Simulation summary

α-cristobalite SiO2(101) with a single-silanol density of 4.9 nm⁻², band of the O-H stretch of weakly hydrogen-bonded OH bonded to Si (2 modes per cell) at the reacting site after the step O-HfCl3* + O → O-HfOCl2* + Cl (earlier: HfCl4 binds at O-H and loses Cl as HCl), computational cell 1.6 nm² in area by rev-vdW-DF2 (remark: such values missed their lab check in r2SCAN+rVV10; the product may have lower forms) → harmonic vibrational frequency (intensity-weighted average) 3621 cm^-1
reaction Cu(cyclo[CH2CH2CHCHCH2CHCHCH])* → Cu* + cyclo[CH2CH2CHCHCH2CHCHCH]* on Al/Cu-terminated θ-CuAl2(101) by RPBE//rev-vdW-DF2 (remark: this method puts whole depositions too far uphill) → ΔE_rxn (species adsorbed separately) -0.10 eV
the reaction Rh(cod)(Cp)* + O* → Rh(cyclo[CCHCHCHCH])(cod)* + OH* on Rh(100), cod: 1,5-cyclooctadiene by harmonic transition-state theory on r2SCAN+rVV10//rev-vdW-DF2 (remark: the same calculation in rev-vdW-DF2 missed its lab check on barriers; an adsorbate's ring lies on the surface, and has nearly left its metal) → common logarithm of the rate constant of the back reaction in s⁻¹ per site, at 300 °C and unit coverages -16.0
titanium disilicide (TiSi2) in Cmcm, no. 63, Br_i defect, lowest-energy site, Br kicks out Si and occupies its site, Br coordinated by 6 Ti and 7 Si, host Si displaced off-lattice, Br referenced to gas-phase Br2 by DFT-r2SCAN (remark: not checked against measurements; the lowest interstitial has a host atom off its site, which may take a high barrier to reach) → dissolution energy neglecting zero-point vibrations 7.34 eV, zero-point-corrected energy of solution ΔE_sol 7.36 eV
amorphous InGaZnO4 surface model (OH coverage = 6.9 nm⁻²), band of the O-H stretch of OH bonded to Ga (one mode per cell) at the reacting site before the step O-Si(SiCl3)Cl2* + H2O → O-Si(SiCl3)Cl(OH)* + HCl (earlier: Si2Cl6 binds at O-H and loses Cl as HCl; SiCl3 = trichlorosilyl), computational cell 1.2 nm² in area by DFT-PBEsol (remark: one small patch, and a learned potential made the glass) → mean bond distance of the stretching bonds 0.973 Å
amorphous oxide with a metal composition of In:Ga:Zn = 2:2:1, O atom (of a hydroxyl; neighbours Zn at 2.09 Å (which has 4 O), In at 2.16 Å (6 O), Zn at 2.18 Å (6 O); H at 0.977 Å; 0.98 Å from the defect) at interstitial H (charge +1; as a hydroxyl; nearest metals Zn at 2.4 Å, Zn at 2.6 Å, In at 2.7 Å, In at 2.7 Å and In at 2.8 Å), broadening of 1 eV, energy axis shifted so the ZnO peak matches experiment by LAK with a full core hole on r2SCAN geometries (remark: not checked against measurements; a learned potential made the glass) → O K-edge σ_abs at peak 1 of 3 1.17 Mb, O K-edge XAS peak cross-section (peak 2 of 3) 0.92 Mb, peak absorption cross section σ_peak at the oxygen K edge (3rd peak out of 3) 0.38 Mb
reaction 1/2 [RuCl2(CO)3]2(g) + 2/3 AlH3(N(CH3)3)(g) → Ru(s) + 2/3 AlCl3(g) + 2/3 N(CH3)3(g) + 3 CO(g) + H2(g) by ωB97M(2) with measured sublimation enthalpies (remark: the same calculation in ωB97M-V missed its lab check) → reaction enthalpy ΔH at T = 298 K 0.55 eV
clean monoclinic HfO2(-111) slab, Se atom (in HSe; bonded to H, and to 2 Hf of the surface) of reacted H2Se (split into HSe (on Hf) and H (on O)), surface coverage 0.76 nm⁻² by HSE06 ΔSCF on r2SCAN+rVV10 geometries (remark: its lab check passed, but had no case like this; its calibration, in a metal, may not carry over; other products may be lower) → Se 3d5/2 binding energy (referenced to the vacuum level of the adsorbate-free surface, calibrated to one measured line) 59.55 eV